At the r²SCAN level, triclinic CuMoC₂O₄NH₅ [P1̄, triclinic] shows an elastic constant (C11) of 41.7 GPa, an elastic constant (C12) of 24.3 GPa, an elastic constant (C13) of 18.5 GPa, an elastic constant (C22) of 78.5 GPa, an elastic constant (C23) of 32.2 GPa and an elastic constant (C33) of 81.9 GPa.
At the r²SCAN level, tetragonal Pd₉PtZn₂ [P4/mmm, tetragonal] shows an absorption of a small sphere in water (400 to 700 nm) of 17 μm²/μm³ and an absorption of a small sphere in water (700 to 1350 nm) of 2.9 μm²/μm³.